With PBEsol, we obtain for SrCa2Mg2Ga2 (space group R-3m) a density of electronic states g(E) within roughly 0.2 eV on either side of the Fermi level of 0.467 states/eV per atom, a polycrystalline shear modulus in the Voigt-Reuss-Hill approximation of 23.15 GPa, a modulus of elasticity (Hill average) of 55.49 GPa, an elastic constant C11 of 72.38 GPa, an elastic constant C12 of 21.10 GPa and an elastic constant C13 of 15.73 GPa.

With r²SCAN+SOC, we obtain for rhombohedral GaZnAu4Sc2 (space group R-3m, No. 166) a density of electronic states g(E) within roughly 0.2 eV on either side of the Fermi level of 0.421 states/eV per atom.

With vdW-DF2, we obtain for a (010)-cut slab of Ga3NiMg2 (slab thickness of about 8 Å, indexed in the ordered cell, Mg atoms nearest the surface replaced with In) a density of electronic states g(E) within roughly 0.2 eV on either side of the Fermi level of 0.383 states/eV per atom.

With PBEsol, we obtain for the (101) face of tetragonal ordered NiGa0.8Al0.2 (space group P4/mmm, No. 123) (slab thickness = 8.5 Å) a density of electronic states g(E) within roughly 0.2 eV on either side of the Fermi level of 0.605 states/eV per atom.

With HISS, we obtain for the (11-20) face of trigonal Pt2YSrP2 (space group P-3m1, No. 164) (slab thickness = 8.2 Å) a density of electronic states g(E) within roughly 0.2 eV on either side of the Fermi level of 0.285 states/eV per atom.

Calculations on hexagonal AlFe3 (space group P63/mmc, No. 194) with HSE06 yield a density of electronic states g(E) within roughly 0.2 eV on either side of the Fermi level of 0.379 states/eV per atom, a spin polarization near the Fermi level of -38.35 % and a maximum site-projected spin moment of 3.003 μB. Experimentally, AlFe3 (bcc, CsCl superlattice) has an ordered moment of 2.14 μB (for Fe, Fe II site).

Calculations on a (0001)-cut slab of Hf2Se (around 12 angstroms thick, outermost hafnium swapped out for titanium) with MS1 yield a density of electronic states g(E) within roughly 0.2 eV on either side of the Fermi level of 0.730 states/eV per atom, a spin polarization near the Fermi level of 27.43 % and a maximum site-projected spin moment of 0.984 μB.

Calculations on the (100) face of monoclinic Ni2Pt3Co (space group C2/m, No. 12) (slab thickness = 12.9 Å) with r2SCAN yield a density of electronic states g(E) within roughly 0.2 eV on either side of the Fermi level of 0.868 states/eV per atom, a spin polarization near the Fermi level of -56.31 % and a maximum site-projected spin moment of 2.190 μB.

With WC, we obtain for the (100) face of tetragonal AgAu3 (space group I4/mmm, No. 139) (slab thickness = 4.1 Å) a density of electronic states g(E) within roughly 0.2 eV on either side of the Fermi level of 0.313 states/eV per atom.

Calculations on tetragonal La4Mg5Ca (space group P4/mmm, No. 123) with r²SCAN+D3(BJ) yield a density of electronic states g(E) within roughly 0.2 eV on either side of the Fermi level of 0.918 states/eV per atom.

Calculations on a (110)-cut slab of FeSi2 (≈8-Å-thick layer) with PBEsol yield a density of electronic states g(E) within roughly 0.2 eV on either side of the Fermi level of 0.709 states/eV per atom.

Calculations on a (111)-cut slab of RhIr3 (≈9-Å-thick layer) with LDA (VWN) (remark: doubtful) yield a density of electronic states g(E) within roughly 0.2 eV on either side of the Fermi level of 1.141 states/eV per atom.

With PBEsol, we obtain for the (001) face of orthorhombic Sn2IrEu (space group Cmcm, No. 63) (slab thickness = 15.0 Å) a density of electronic states g(E) within roughly 0.2 eV on either side of the Fermi level of 1.371 states/eV per atom, a spin polarization near the Fermi level of 63.99 % and a maximum site-projected spin moment of 6.753 μB.

With optB88-vdW, we obtain for the (10-10) face of hexagonal CuY3Mg3Si2 (space group P-62m, No. 189) (slab thickness = 18.5 Å) a density of electronic states g(E) within roughly 0.2 eV on either side of the Fermi level of 0.411 states/eV per atom.

With r2SCAN, we obtain for the (100) surface of BaAu2ZnIn (space group I-4m2) (4.5 Å film) a density of electronic states g(E) within roughly 0.2 eV on either side of the Fermi level of 0.600 states/eV per atom.

With r2SCAN, we obtain for the (110) face of cubic CuPdIrTi (space group F-43m, No. 216) (slab thickness = 4.3 Å) a density of electronic states g(E) within roughly 0.2 eV on either side of the Fermi level of 0.558 states/eV per atom.

Calculations on the (001) surface of CoCu2 (space group P2/m) (18.5 Å film) with HSEsol yield a density of electronic states g(E) within roughly 0.2 eV on either side of the Fermi level of 0.250 states/eV per atom, a spin polarization near the Fermi level of -9.80 % and a maximum site-projected spin moment of 2.210 μB.

Calculations on the (010) face of orthorhombic NbTa11 (space group Cmmm, No. 65) (slab thickness = 13.9 Å) with r²SCAN+SOC yield a density of electronic states g(E) within roughly 0.2 eV on either side of the Fermi level of 1.279 states/eV per atom.

Calculations on tetragonal Ir2FeTi3 (space group P4/mmm, No. 123) with vdW-DF yield a density of electronic states g(E) within roughly 0.2 eV on either side of the Fermi level of 0.799 states/eV per atom.

With MVS, we obtain for PtCu3 (space group I4/mmm) a density of electronic states g(E) within roughly 0.2 eV on either side of the Fermi level of 0.300 states/eV per atom and a Fermi-surface average of vF of 8.254 10⁵ m/s.

Calculations on Ta2Ru (space group P4/mmm) with TASK yield a density of electronic states g(E) within roughly 0.2 eV on either side of the Fermi level of 0.714 states/eV per atom.

Calculations on the (110) surface of MgMnAu2 (space group Fm-3m) (9.0 Å film) with r²SCAN+rVV10 (remark: doubtful) yield a density of electronic states g(E) within roughly 0.2 eV on either side of the Fermi level of 0.420 states/eV per atom.

With r2SCAN, we obtain for D019 Ti3In (space group P63/mmc) a density of electronic states g(E) within roughly 0.2 eV on either side of the Fermi level of 0.822 states/eV per atom.

With optB88-vdW, we obtain for the (110) face of tetragonal RuWTa4 (space group P4/mmm, No. 123) (slab thickness = 6.8 Å) a density of electronic states g(E) within roughly 0.2 eV on either side of the Fermi level of 1.150 states/eV per atom.